{"compound": "CaSrBa2S4", "space_group": "P2/m", "system": "arsenic replacing sulfur (next to 3 Ba, 1 Ca and 2 Sr), substitution level 1/16", "method": "r²SCAN+D4", "net μ_spin per cell [μB]": 1, "maximum spin magnetic moment on a single atom [μB]": 0.588}
{"compound": "VKCl6", "space_group": "F-43m", "system": "molybdenum replacing vanadium, substitution level 1/4", "method": "r2SCAN meta-GGA", "net μ_spin per cell [μB]": 1, "maximum spin magnetic moment on a single atom [μB]": 0.586}
{"compound": "Zn3MgSe2Te2", "space_group": "P3m1", "system": "antimony replacing zinc (next to 1 Se and 3 Te), substitution level 1/12", "method": "MS1", "remark": "doubtful", "net μ_spin per cell [μB]": 0.335, "maximum spin magnetic moment on a single atom [μB]": 0.073}
{"compound": "Al3InP3As", "space_group": "Cm", "system": "neutral arsenic monovacancy, 48-atom simulation cell", "method": "PBEsol+D3(BJ)", "net μ_spin per cell [μB]": 0.949, "maximum spin magnetic moment on a single atom [μB]": 0.057}
{"compound": "Bi2O2Se", "space_group": "I4/mmm", "system": "Co substituting for Bi, 1 in 10", "method": "GGA-PBEsol", "net μ_spin per cell [μB]": 2, "maximum spin magnetic moment on a single atom [μB]": 1.443}
{"compound": "CoHfSr4O8", "space_group": "Cmmm", "system": "neutral oxygen self-interstitial, 28-atom simulation cell", "method": "vdW-DF-C09", "net μ_spin per cell [μB]": 2, "maximum spin magnetic moment on a single atom [μB]": 0.706}
{"compound": "BaSi4O9", "space_group": "P-6c2", "system": "bromine replacing oxygen (2-fold site), substitution level 1/18", "method": "PBEsol+D3(BJ)", "net μ_spin per cell [μB]": 1, "maximum spin magnetic moment on a single atom [μB]": 0.452}
{"compound": "CrMg5Si6O18", "space_group": "P-1", "system": "middle one of the dopant pairs", "method": "r²SCAN+rVV10", "net μ_spin per cell [μB]": 8, "maximum spin magnetic moment on a single atom [μB]": 3.297}
{"compound": "PbTlBr3", "space_group": "Cmcm", "system": "sulfur replacing bromine (2-fold site), substitution level 1/18", "method": "GGA-PBEsol", "net μ_spin per cell [μB]": 1, "maximum spin magnetic moment on a single atom [μB]": 0.263}
{"compound": "WN2", "space_group": "Fd-3m", "system": "Ta substituting for W, 1 in 8", "method": "WC", "remark": "doubtful", "net μ_spin per cell [μB]": 0.003, "maximum spin magnetic moment on a single atom [μB]": 0.000}
{"compound": "SrCsN9", "space_group": "C2/c", "system": "neutral nitrogen monovacancy (site 3 of 5), 44-atom simulation cell", "method": "r2SCAN meta-GGA", "net μ_spin per cell [μB]": 1, "maximum spin magnetic moment on a single atom [μB]": 0.171}
{"compound": "MnS2O6F2", "space_group": "P-3", "system": "neutral sulfur monovacancy, 33-atom simulation cell", "method": "r²SCAN+rVV10", "remark": "doubtful", "net μ_spin per cell [μB]": 9}
{"compound": "SnS2", "space_group": "R-3m", "system": "silver replacing tin (site 1 of 2), substitution level 1/12", "method": "rVV10", "remark": "doubtful: the moment doesn't fit the electron count, so bands are partly filled on this k-mesh", "net μ_spin per cell [μB]": 0.778, "maximum spin magnetic moment on a single atom [μB]": 0.135}
{"compound": "LiNbO3-type ZnSnO3", "space_group": "R3c", "system": "Ru substituting for Zn, 1 in 8", "method": "GGA-PBEsol", "remark": "doubtful: the moment doesn't fit the electron count, so bands are partly filled on this k-mesh", "net μ_spin per cell [μB]": 0.517, "maximum spin magnetic moment on a single atom [μB]": 0.327}
{"compound": "AgKRbP", "space_group": "P21/m", "system": "neutral potassium monovacancy, 32-atom simulation cell", "method": "HSE06 hybrid DFT", "net μ_spin per cell [μB]": 1, "maximum spin magnetic moment on a single atom [μB]": 0.095}
{"compound": "wolframite-type MoNiO4", "space_group": "P2/c", "system": "palladium replacing nickel, substitution level 1/4", "method": "GGA-PBEsol", "remark": "doubtful: the moment doesn't fit the electron count, so bands are partly filled on this k-mesh", "net μ_spin per cell [μB]": 4.284, "maximum spin magnetic moment on a single atom [μB]": 1.363}